We ran r²SCAN on Si: the Si(001) surface with 2 B and 4 H added, structure a734d2 and found that its energy change from the start is -1.13 eV.